| crystal | system | theory | remark | pseudocubic lattice parameter, shortest axis [Å] | b_pc (a_pc ≤ b_pc ≤ c_pc) [Å] | maximum pseudocubic lattice parameter [Å] |
|---|---|---|---|---|---|---|
| Sr/Ta co-doped tetragonal HfO2 (P42/nmc) with 3.12% Sr and 6.25% Ta on the cation sites | stress-free, Hf29Ta2SrO64 SQS supercell, one configuration | GGA-PBEsol | not checked against measurements; the tetragonal cell is distorted, and is tetragonal only on average | 5.083 | 5.086 | 5.137 |
| monoclinic (P21/c) Hf0.5Zr0.5O2 with uncompensated vacancies on 3.12% of the O sites | clamped to the polar phase's (001) plane at -2% biaxial strain, in its own lowest orientation, one quasi-random Hf16Zr16O62 cell | GGA-PBEsol | not checked against measurements | 4.935 | 5.134 | 5.335 |
| tetragonal (P42/nmc) ZrO2 with Si on 3.12% of the cation sites and Sn on 3.12% of the cation sites | stress-free, one quasi-random Zr30SiSnO64 cell | LDA | not checked against measurements | 5.025 | 5.035 | 5.101 |
| antipolar orthorhombic (Pbca) HfO2 with Y on 6.25% of the cation sites and compensating vacancies on 1.56% of the O sites, with the dopants filling adjacent cation planes in turn, normal to the polar phase's c axis | stress-free, Hf30Y2O63 cell | r²SCAN+rVV10 | - | 5.009 | 5.074 | 5.230 |
| Si-Ce co-doped Pbcn HfO2 (3.12 cat.% Si, 3.12 cat.% Ce) | stress-free, Hf30SiCeO64 SQS supercell, one configuration | r²SCAN | not checked against measurements | 4.906 | 5.203 | 5.711 |
| Ca-doped polar orthorhombic ZrO2 (Pca2₁) with Ca on 6.25% of cation sites and charge-compensating vacancies on 3.12% of O sites | in-plane cell vectors of the polar phase's (001) plane scaled by -2% biaxial strain, own orientation of lowest energy, one special quasi-random Zr30Ca2O62 cell | GGA-PBEsol | not checked against measurements | 4.977 | 5.102 | 5.275 |
| monoclinic P21/c ZrO2 doped with 6.25% Sn on the cation sites | in-plane cell vectors of the polar phase's (111) plane scaled by +2% biaxial strain, own orientation of lowest energy, one special quasi-random Zr30Sn2O64 cell | r²SCAN+rVV10 | not checked against measurements | 4.975 | 5.137 | 5.334 |
| antipolar HfO2 (Pbca, No. 61) with 3.12% N occupancy of the anion positions and 1.56% of the O positions unoccupied to compensate | coherent with the polar phase's (111) plane at -2% biaxial strain, in its own energetically preferred orientation, Hf32O61N2 simulation cell | GGA-PBEsol | not checked against measurements | 4.959 | 5.037 | 5.178 |
| monoclinic (P21/c) ZrO2 with Al on 12.5% of the cation sites and compensating vacancies on 3.12% of the O sites | clamped to the polar phase's (001) plane at -2% biaxial strain, in its own lowest orientation, one quasi-random Zr28Al4O62 cell | GGA-PBEsol | not checked against measurements | 4.919 | 5.120 | 5.310 |
| gallium and vanadium co-doped HfO2, monoclinic P21/c polymorph, 9.38% and 9.38% of cation sites respectively | stress-free, Hf26Ga3V3O64 SQS supercell, one configuration | r²SCAN | not checked against measurements | 5.075 | 5.080 | 5.342 |
| antipolar orthorhombic (Pbca) Hf0.75Zr0.25O2 with Ge on 6.25% of the cation sites | stress-free, one quasi-random Hf23Zr7Ge2O64 cell | LDA | not checked against measurements | 4.952 | 4.995 | 5.155 |
| silicon and cerium co-doped Hf0.5Zr0.5O2, monoclinic P21/c polymorph, 3.12% and 3.12% of cation sites respectively | stress-free, Hf15Zr15SiCeO64 SQS supercell, one configuration | r²SCAN | not checked against measurements | 5.162 | 5.177 | 5.357 |
| P21/c monoclinic phase of Hf0.25Zr0.75O2 with La dopants at 12.5% of cation sites and charge-neutralizing O vacancies at 3.12% of sites | stress-free, Zr21Hf7La4O62 SQS supercell, one configuration | GGA-PBEsol | not checked against measurements | 5.201 | 5.249 | 5.342 |
| polar orthorhombic (Pca21) ZrO2 with La on 6.25% of the cation sites and compensating vacancies on 1.56% of the O sites | clamped to the polar phase's (111) plane at 0% biaxial strain, in its own lowest orientation, one quasi-random Zr30La2O63 cell | GGA-PBEsol | not checked against measurements | 5.078 | 5.122 | 5.281 |
| antipolar orthorhombic Pbca HfO2 with cation fractions of 3.12% aluminum and 3.12% phosphorus | stress-free, Hf30AlPO64 SQS supercell, one configuration | LDA | not checked against measurements | 4.943 | 5.005 | 5.168 |
| monoclinic (P21/c) ZrO2 with N on 3.12% of the anion sites and Cl on 3.12% of the anion sites | stress-free, Zr32O60N2Cl2 cell | GGA-PBEsol | not checked against measurements | 5.163 | 5.256 | 5.291 |
| antipolar orthorhombic (Pbca) ZrO2 with Ga on 6.25% of the cation sites and compensating vacancies on 1.56% of the O sites | clamped to the polar phase's (001) plane at +1% biaxial strain, in its own lowest orientation, one quasi-random Zr30Ga2O63 cell | GGA-PBEsol | not checked against measurements | 4.975 | 5.091 | 5.300 |
| C-substituted t-phase HfO2 (space group P42/nmc), 1.56% of anion sites C, 1.56% of O sites vacant for charge compensation | Hf32CO62 cell at its equilibrium lattice parameters | r²SCAN | not checked against measurements; the tetragonal cell is distorted, and is tetragonal only on average | 5.075 | 5.103 | 5.180 |
| Ba/Nb co-doped tetragonal ZrO2 (P42/nmc) with 6.25% Ba and 12.5% Nb on the cation sites | stress-free, Zr26Nb4Ba2O64 SQS supercell, one configuration | r²SCAN+rVV10 | not checked against measurements; the tetragonal cell is distorted, and is tetragonal only on average | 5.133 | 5.143 | 5.331 |
| Ba-doped polar orthorhombic HfO2 (Pca2₁) with Ba on 6.25% of cation sites and charge-compensating vacancies on 3.12% of O sites | in-plane cell vectors of the polar phase's (001) plane scaled by +2% biaxial strain, own orientation of lowest energy, one special quasi-random Hf30Ba2O62 cell | LDA | not checked against measurements | 4.925 | 5.072 | 5.330 |
| antipolar orthorhombic Pbca Hf0.5Zr0.5O2 with cation fractions of 6.25% gallium and 6.25% phosphorus | stress-free, Hf14Zr14Ga2P2O64 SQS supercell, one configuration | GGA-PBEsol | not checked against measurements | 5.022 | 5.075 | 5.174 |
| vacancy-compensated Ga-doped Hf0.5Zr0.5O2 in the antipolar Pbca structure, 12.5% Ga on cation sites, 3.12% V_O on O sites | in-plane cell vectors of the polar phase's (001) plane scaled by 0% biaxial strain, own orientation of lowest energy, one special quasi-random Hf14Zr14Ga4O62 cell | GGA-PBEsol | not checked against measurements | 5.013 | 5.020 | 5.244 |
| antipolar orthorhombic Pbca HfO2 with cation fractions of 6.25% lanthanum and 6.25% tantalum | in-plane cell vectors of the polar phase's (001) plane scaled by -2% biaxial strain, own orientation of lowest energy, one special quasi-random Hf28La2Ta2O64 cell | GGA-PBEsol | not checked against measurements | 4.955 | 5.146 | 5.244 |
| antipolar orthorhombic (Pbca) Hf0.5Zr0.5O2 with Pr on 6.25% of the cation sites and compensating vacancies on 1.56% of the O sites | stress-free, one quasi-random Hf15Zr15Pr2O63 cell | r²SCAN | not checked against measurements | 5.053 | 5.121 | 5.276 |